Calculated properties

| Compound | System | Functional | Remark | Log10 of the rate constant of crossing the barrier in s⁻¹ (from the adsorbed state, 300 °C) | Log10 of the rate constant of crossing the barrier in s⁻¹ (from the adsorbed state, 400 °C) |
|---|---|---|---|---|---|
| hydroxylated α-cristobalite SiO2(101) with 4.9 single silanols per nm² | reaction O-VOCl2* + NH3 → O-VOCl(NH2)* + HCl (co-reactant's ligand exchange; following O-H* + VOCl3 → O-VOCl2* + HCl; the grafted V is bonded to one O of the surface), 1.63 nm² cell | transition-state theory on r²SCAN+rVV10 | this method missed its lab check on barriers; the products lie above the transition state | 4.9 | 6.1 |